According to PET-OMAD-S (machine-learned potential), BGaInP3 (P63mc, hexagonal) (-3% (0001) biaxial strain) has a V/N of 18 Å3/atom.

According to PBEsol, H4MgPt (Immm, orthorhombic) has a lowest optical-branch frequency at the BZ center (negative for an imaginary mode) of 85.20 cm-1.